formula  space group  system  method  remark  result
rhombohedral GaSb3STe5  R3m  under an applied pressure of 1 GPa  TASK  -  theoretical band gap 0.0 eV
tetragonal MgCdRh2N2  P4/mmm  -  DFT (PBEsol)  -  volume 13 Å³ per atom
orthorhombic BeZn3S2Te2  Amm2  -  PET-OMat-S+D3(BJ) (machine-learned potential)  -  bulk modulus 61 GPa
tetragonal ordered ZnS0.75Te0.25  P-4m2  -  r2SCAN meta-GGA  -  theoretical smallest direct gap 1.680 eV
cubic Ni2Bi  Fd-3m  -  optB88-vdW  -  magnetic moment 0.2 μB per atom
cubic In4Co4BiSb3  P-43m  ε_[110] = -1%, uniaxial  r2SCAN meta-GGA  -  lowest optical phonon at the zone centre (negative if imaginary) 60.81 cm⁻¹
trigonal Pt7Ni2  P-31m  biaxially strained by +1.6% in the (11-20) plane  HSE06 hybrid DFT  -  density of states within about 0.2 eV of the Fermi level 0.500 states/eV per atom; spin polarisation near the Fermi level -13.02 %; largest spin moment on one atom 1.498 μB; energy relative to the unstrained cell 7.640 meV/atom; mean in-plane stress, positive in tension 5.333 GPa
tetragonal LaCr2Ge2C  P4/mmm  -  MACE-MPA-0 (machine-learned potential)  -  highest zone-centre vibration of the computed cell 505.3 cm⁻¹
trigonal AgTlGeF6  P312  biaxially strained by -4.5% in the (0001) plane, cell otherwise fixed  HSE06 hybrid DFT  -  theoretical band gap 4.8 eV
GeBiSe3  P-31m  -  optB88-vdW  -  highest zone-centre vibration of the computed cell 300.0 cm⁻¹
rhombohedral Mg3ZnSTe3  R3m  -  PET-OMAD-S (machine-learned potential)  without LO-TO splitting  highest zone-center phonon 298 cm⁻¹
monoclinic MnIr3  P2/m  -  PBEsol+DMFT  -  largest lasting moment of a d shell in the paramagnet 3.031 μB; largest instantaneous moment of a d shell 3.354 μB
hexagonal V4InGaC2  P-6m2  -  BEEF-vdW  -  volume 13 Å³ per atom
tetragonal TiCoAl  I4mm  ε_[001] = -1%, uniaxial  HSE06 hybrid DFT  -  density of states within about 0.2 eV of the Fermi level 0.561 states/eV per atom; mean Fermi velocity 3.067 10⁵ m/s; energy relative to the unstrained cell 0.687 meV/atom; uniaxial stress, positive in tension -1.581 GPa
tetragonal Ti2LiSb3  P-4m2  -  PBEsol+SOC  -  density of states within about 0.2 eV of the Fermi level 0.763 states/eV per atom
tetragonal HfNi2Si2  I4/mmm  under an applied pressure of 20 GPa  r2SCAN meta-GGA  -  lattice constant a 3.599 Å; lattice constant c 9.435 Å; density 9.566 g/cm³; mean distance to the nearest neighbour 2.307 Å; shortest distance from Hf to its first shell of neighbours 2.777 Å; longest distance from Hf to its first shell of neighbours 2.967 Å